First-principles data

At the r2SCAN-D4//rev-vdW-DF2 level, solid-phase Pb(acac)2 (acac = acetylacetonate) (molecular crystal, space group P21/c, 4 formula units per primitive cell) (remark: the same calculation in rev-vdW-DF2 missed its lab check on differences between like compounds) shows an energy of sublimation in the static-lattice approximation of 122.0 kJ/mol, a heat of sublimation at 298 K of 117.7 kJ/mol and a D4 dispersion contribution to the static sublimation energy of 65.8 kJ/mol.

At the rev-vdW-DF2 level, the sublimation Ga2(C5H9O2)2(Et)4(s) → Ga2(C5H9O2)2(Et)4(g) (C5H9O2 has SMILES [O-]CC1CCCO1) (molecular crystal, space group P21/c, 4 formula units per primitive cell, hypothetical packing copied from the Al analogue) (remark: this method missed its lab check on differences between like compounds; this functional's sublimation energies depend on the pseudopotentials) shows an energy of sublimation in the static-lattice approximation of 134.5 kJ/mol, an enthalpy of sublimation at 298 K, estimated as the static sublimation energy minus 2RT of 129.5 kJ/mol, an E(unrelaxed isolated molecule) − E(crystal per molecule) of 147.3 kJ/mol and a ΔE_relax (isolated molecule, crystal geometry → optimized geometry) of -12.9 kJ/mol.

According to rev-vdW-DF2, the sublimation Zn2(C11H17)2(s) → Zn2(C11H17)2(g) (C11H17 has SMILES CCc1c(C)c(C)[c-](C)c1C) (molecular crystal, space group P-1, 2 formula units per primitive cell) (remark: this method missed its lab check on differences between like compounds; this functional's sublimation energies depend on the pseudopotentials) has an energy of sublimation in the static-lattice approximation of 145.5 kJ/mol, an enthalpy of sublimation at 298 K, estimated as the static sublimation energy minus 2RT of 140.5 kJ/mol, an E(unrelaxed isolated molecule) − E(crystal per molecule) of 152.5 kJ/mol and a ΔE_relax (isolated molecule, crystal geometry → optimized geometry) of -7.0 kJ/mol.

According to rev-vdW-DF2, solid Cd(C8H20N2)(hfac)2 (C8H20N2 has SMILES CCN(C)CCN(C)CC) (molecular crystal, space group P21/c, 4 formula units per primitive cell, an ordered model of a disordered crystal) (remark: this method missed its lab check on differences between like compounds; this functional's sublimation energies depend on the pseudopotentials) has an energy of sublimation in the static-lattice approximation of 139.1 kJ/mol, an enthalpy of sublimation at 298 K, estimated as the static sublimation energy minus 2RT of 134.2 kJ/mol, an E(unrelaxed isolated molecule) − E(crystal per molecule) of 148.6 kJ/mol and a ΔE_relax (isolated molecule, crystal geometry → optimized geometry) of -9.4 kJ/mol.

According to r2SCAN-D4//rev-vdW-DF2, the sublimation Mg2(thd)2(dmamp)2(s) → Mg2(thd)2(dmamp)2(g) (molecular crystal, space group P-1, 1 formula unit per primitive cell) (remark: the same calculation in rev-vdW-DF2 missed its lab check on differences between like compounds) has an energy of sublimation in the static-lattice approximation of 148.6 kJ/mol, an enthalpy of sublimation at 298 K, estimated as the static sublimation energy minus 2RT of 143.7 kJ/mol and a D4 dispersion contribution to the static sublimation energy of 115.4 kJ/mol.

According to r2SCAN+rVV10//rev-vdW-DF2, the sublimation 1/2 Al2(C7H10NO)2(Me)4(s) → AlC9H16NO(g) (C7H10NO has SMILES [O-]N=C1CC2CCC1C2) (molecular crystal, space group C2/c, 2 formula units per primitive cell) (remark: the same calculation in rev-vdW-DF2 missed its lab check on differences between like compounds) has an energy of sublimation in the static-lattice approximation of 183.5 kJ/mol and an enthalpy of sublimation at 298 K, estimated as the static sublimation energy minus 2RT of 178.6 kJ/mol.

At the PBE0-D4//rev-vdW-DF2 level, the solid-to-gas transition of CdI₂ (layered structure, space group P-3m1, 1 formula unit per primitive cell) (remark: the same calculation in rev-vdW-DF2 missed its lab check on differences between like compounds) shows an energy of sublimation in the static-lattice approximation of 161.2 kJ/mol, a heat of sublimation at 298 K of 157.6 kJ/mol and a D4 dispersion contribution to the static sublimation energy of 87.8 kJ/mol.

At the r2SCAN+rVV10//rev-vdW-DF2 level, solid Zn(tmeda)(C8H4F3O2S)2 (C8H4F3O2S has SMILES O=C(C=C([O-])C(F)(F)F)c1cccs1) (molecular crystal, space group P21/c, 4 formula units per primitive cell) (remark: the same calculation in rev-vdW-DF2 missed its lab check on differences between like compounds) shows an energy of sublimation in the static-lattice approximation of 169.0 kJ/mol and a heat of sublimation at 298 K of 163.6 kJ/mol.

According to r2SCAN+rVV10//rev-vdW-DF2, solid Ga(BH4)(Me)2 (molecular crystal, space group P212121, 4 formula units per primitive cell) (remark: the same calculation in rev-vdW-DF2 missed its lab check on differences between like compounds) has an energy of sublimation in the static-lattice approximation of 65.5 kJ/mol and a heat of sublimation at 298 K of 59.2 kJ/mol.

According to rev-vdW-DF2, solid W(C12H10N3)2(NtBu)2 (C12H10N3 has SMILES c1ccc(N=N[N-]c2ccccc2)cc1) (molecular crystal, space group P-1, 2 formula units per primitive cell) (remark: this method missed its lab check on differences between like compounds; this functional's sublimation energies depend on the pseudopotentials) has an energy of sublimation in the static-lattice approximation of 178.4 kJ/mol, an enthalpy of sublimation at 298 K, estimated as the static sublimation energy minus 2RT of 173.4 kJ/mol, an E(unrelaxed isolated molecule) − E(crystal per molecule) of 192.0 kJ/mol and a ΔE_relax (isolated molecule, crystal geometry → optimized geometry) of -13.6 kJ/mol.

At the rev-vdW-DF2 level, solid Sn(C8H4F13S)4 (C8H4F13S has SMILES FC(F)(F)C(F)(F)C(F)(F)C(F)(F)C(F)(F)C(F)(F)CC[S-]) (molecular crystal, space group C2/c, 2 formula units per primitive cell) (remark: this method missed its lab check on differences between like compounds; this functional's sublimation energies depend on the pseudopotentials) shows an energy of sublimation in the static-lattice approximation of 254.6 kJ/mol, an enthalpy of sublimation at 298 K, estimated as the static sublimation energy minus 2RT of 249.7 kJ/mol, an E(unrelaxed isolated molecule) − E(crystal per molecule) of 302.8 kJ/mol and a ΔE_relax (isolated molecule, crystal geometry → optimized geometry) of -48.2 kJ/mol.

According to rev-vdW-DF2, solid Ti(NO3)4 (molecular crystal, space group P21/c, 4 formula units per primitive cell) (remark: this method missed its lab check on differences between like compounds; this functional's sublimation energies depend on the pseudopotentials) has an energy of sublimation in the static-lattice approximation of 75.5 kJ/mol, a heat of sublimation at 298 K of 70.3 kJ/mol, an E(unrelaxed isolated molecule) − E(crystal per molecule) of 78.1 kJ/mol and a ΔE_relax (isolated molecule, crystal geometry → optimized geometry) of -2.6 kJ/mol.

According to rev-vdW-DF2, the sublimation 1/6 Al6(C3H7N)6H6(s) → AlC3H8N(g) (C3H7N has SMILES CC(C)[N-2]) (molecular crystal, space group P-1, 4 formula units per primitive cell) (remark: this method missed its lab check on differences between like compounds; this functional's sublimation energies depend on the pseudopotentials) has an energy of sublimation in the static-lattice approximation of 546.4 kJ/mol and an enthalpy of sublimation at 298 K, estimated as the static sublimation energy minus 2RT of 541.4 kJ/mol.

According to r2SCAN+rVV10//rev-vdW-DF2, the sublimation 1/2 Al2(C4H7O3)2(Me)4(s) → AlC6H13O3(g) (C4H7O3 has SMILES COC(=O)C(C)[O-]) (molecular crystal, space group P21/c, 2 formula units per primitive cell, hypothetical packing copied from the Ga analogue) (remark: the same calculation in rev-vdW-DF2 missed its lab check on differences between like compounds) has an energy of sublimation in the static-lattice approximation of 152.4 kJ/mol and a heat of sublimation at 298 K of 145.3 kJ/mol.

According to r2SCAN+rVV10//rev-vdW-DF2, solid Co(C8H12)(C9H7) (C8H12 has SMILES CC1=C(C)C(C)=C1C, C9H7 has SMILES c1cc[c-]2cccc2c1) (molecular crystal, space group P21, 2 formula units per primitive cell) (remark: the same calculation in rev-vdW-DF2 missed its lab check on differences between like compounds) has an energy of sublimation in the static-lattice approximation of 110.3 kJ/mol and a heat of sublimation at 298 K of 104.5 kJ/mol.

According to r2SCAN+rVV10//rev-vdW-DF2, solid Mo(C16H20)H2 (C16H20 has SMILES CC(C)(c1ccc[cH-]1)C(C)(C)c1ccc[cH-]1) (molecular crystal, space group C2/c, 4 formula units per primitive cell) (remark: the same calculation in rev-vdW-DF2 missed its lab check on differences between like compounds) has an energy of sublimation in the static-lattice approximation of 128.4 kJ/mol and an enthalpy of sublimation at 298 K, estimated as the static sublimation energy minus 2RT of 123.5 kJ/mol.

At the r2SCAN-D4//rev-vdW-DF2 level, solid Cu(C14H28N3OS)2 (C14H28N3OS has SMILES CC(C)N(C(=O)N=C([S-])N(C(C)C)C(C)C)C(C)C) (molecular crystal, space group P-1, 1 formula unit per primitive cell) (remark: the same calculation in rev-vdW-DF2 missed its lab check on differences between like compounds) shows an energy of sublimation in the static-lattice approximation of 186.0 kJ/mol, a heat of sublimation at 298 K of 183.5 kJ/mol and a D4 dispersion contribution to the static sublimation energy of 124.4 kJ/mol.

At the r2SCAN-D4//rev-vdW-DF2 level, the sublimation 1/2 Ga2(tBu)4(C2H6NO)2(s) → GaC10H24NO(g) (C2H6NO has SMILES CN(C)[O-]) (molecular crystal, space group P-1, 2 formula units per primitive cell) (remark: the same calculation in rev-vdW-DF2 missed its lab check on differences between like compounds) shows an energy of sublimation in the static-lattice approximation of 138.8 kJ/mol and an enthalpy of sublimation at 298 K, estimated as the static sublimation energy minus 2RT of 133.8 kJ/mol.

At the r2SCAN+rVV10//rev-vdW-DF2 level, solid Ru(C5H5)2 (molecular crystal, space group Pnma, 4 formula units per primitive cell) (remark: the same calculation in rev-vdW-DF2 missed its lab check on differences between like compounds) shows an energy of sublimation in the static-lattice approximation of 96.9 kJ/mol and a heat of sublimation at 298 K of 90.7 kJ/mol.

According to rev-vdW-DF2, solid Cu4(C9H18N3)2(hmds)2 (C9H18N3 has SMILES CCN(CC)C(=[N-])N1CCCC1) (molecular crystal, space group P-1, 1 formula unit per primitive cell) (remark: this method missed its lab check on differences between like compounds; this functional's sublimation energies depend on the pseudopotentials) has an energy of sublimation in the static-lattice approximation of 227.9 kJ/mol, an enthalpy of sublimation at 298 K, estimated as the static sublimation energy minus 2RT of 222.9 kJ/mol, an E(unrelaxed isolated molecule) − E(crystal per molecule) of 238.5 kJ/mol and a ΔE_relax (isolated molecule, crystal geometry → optimized geometry) of -10.7 kJ/mol.

According to r2SCAN+rVV10//rev-vdW-DF2, solid Zr(C14H25N2)2(NEt2)2 (C14H25N2 has SMILES CC(=NC1CCCCC1)[N-]C1CCCCC1) (molecular crystal, space group P21/c, 4 formula units per primitive cell) (remark: the same calculation in rev-vdW-DF2 missed its lab check on differences between like compounds) has an energy of sublimation in the static-lattice approximation of 192.6 kJ/mol and an enthalpy of sublimation at 298 K, estimated as the static sublimation energy minus 2RT of 187.7 kJ/mol.

According to r2SCAN-D4//rev-vdW-DF2, the sublimation Sn2(NEt2)2(Me)4Cl2(s) → Sn2(NEt2)2(Me)4Cl2(g) (molecular crystal, space group C2/c, 4 formula units per primitive cell) (remark: the same calculation in rev-vdW-DF2 missed its lab check on differences between like compounds) has an energy of sublimation in the static-lattice approximation of 133.0 kJ/mol, an enthalpy of sublimation at 298 K, estimated as the static sublimation energy minus 2RT of 128.0 kJ/mol and a D4 dispersion contribution to the static sublimation energy of 73.8 kJ/mol.

At the r2SCAN-D4//rev-vdW-DF2 level, solid C24H54O3Si3 (SMILES CC(C)(C)[Si]1(C(C)(C)C)O[Si](C(C)(C)C)(C(C)(C)C)O[Si](C(C)(C)C)(C(C)(C)C)O1) (molecular crystal, space group R-3c, 2 formula units per primitive cell) (remark: the same calculation in rev-vdW-DF2 missed its lab check on differences between like compounds) shows an energy of sublimation in the static-lattice approximation of 133.8 kJ/mol, an enthalpy of sublimation at 298 K, estimated as the static sublimation energy minus 2RT of 128.9 kJ/mol and a D4 dispersion contribution to the static sublimation energy of 97.4 kJ/mol.

At the r2SCAN-D4//rev-vdW-DF2 level, solid Ti(C5Me5)(C3H3N2)Cl2 (C3H3N2 has SMILES c1cn[n-]c1) (molecular crystal, space group P21/c, 4 formula units per primitive cell) (remark: the same calculation in rev-vdW-DF2 missed its lab check on differences between like compounds) shows an energy of sublimation in the static-lattice approximation of 114.1 kJ/mol, an enthalpy of sublimation at 298 K, estimated as the static sublimation energy minus 2RT of 109.1 kJ/mol and a D4 dispersion contribution to the static sublimation energy of 66.4 kJ/mol.